Simulation summary

the aqueous cleavage of the Si-Ge bond of SiH(OH)2-GeH3 (a cluster model of SiGe) by OH⁻, 3 further explicit waters, etchant at 1 mol/L, associative path | PBE0-D3(BJ)/SMD//B3LYP-D4 (remark: this method missed its lab check; the change with temperature is unreliable; ωB97M-V's barriers for Ge and SiGe are far above those from measured etch rates) | log10(k_Eyring/s⁻¹) per bond at 80 °C with 1 mol/L etchant: 5.3
A15 Mo3Al (space group Pm-3n) | r2SCAN + SOC (remark: not checked against measurements) | (ħω_p)²: 17.4 eV²
amorphous SiBCN with 8 at.% H (Si28B24N54C8H10 model), reaction Si-C + H2 → Si-H + H-C of one molecule with one Si-C bond, attack on Si bonded to 2 N and 2 C, cleaving one typical 1.9 Å bond to C that carries 2 B and 2 Si, at 95°, 115° and 130° to that bond | r2SCAN+rVV10 (remark: barely checked against measurements; the glass is a bond-switching model; other bonds change too; this glass's gap and easiest reactions may be those of defects; probably about 0.2 eV too low, to judge by coupled cluster on molecules) | transition-state energy relative to the gas-phase molecule and pristine glass: 2.94 eV | activation energy relative to the molecule's lowest-energy state next to the bond: 0.84 eV
gaseous mmp⁻, singlet, anion of: 1-methoxy-2-methyl-2-propoxyl radical | ωB97X-D3(BJ) | shortest C–H bond: 1.103 angstrom | largest bond distance r(C–H): 1.112 angstrom | shortest C–O bond: 1.357 angstrom | largest bond distance r(C–O): 1.428 angstrom | distance between bonded carbon atoms: 1.560 angstrom